At the r2SCAN meta-GGA level, a substitutionally disordered alloy of RhIn0.25Mn0.75 [Pm-3m] shows a mean nearest-neighbour Rh–In distance of 2.71 Å and a mean nearest-neighbour Rh–Mn distance of 2.66 Å.
At the r²SCAN with HSE06 band edges level, Cu vacancy in CuMgVO4 [Cmcm] (remark: further charges may be stable) shows a zero-phonon line (ZPL) for electron capture at q = 0 of 2.10 eV, a lattice relaxation energy for electron capture by the 0 charge state of 0.31 eV, an average phonon energy for electron capture in charge state 0 of 68 meV, a HR factor S, lower limit (e⁻ capture, charge state 0) of 4.5, a configuration-coordinate crossing-point barrier for electron capture by the 0 charge state of 2.64 eV and a photoluminescence peak energy for radiative recombination of a conduction-band electron with the defect in charge state 0 of 1.80 eV.
According to r2SCAN meta-GGA, P4PdSi3 (102) [I-42m] (top layer P4PdSi3, then P4PdSi3) has an offset of occupied surface levels above the VB edge of 0.46 eV and a scalar surface stress ½ Tr f (positive if tensile) of 1.0 N/m.
According to HSE06 hybrid DFT, Ba3O9Sc2W (01-11) [P-3m1] (top layer O, then Ba3O, from the bulk band edges) has a conduction band minimum below the vacuum level of 0.61 eV.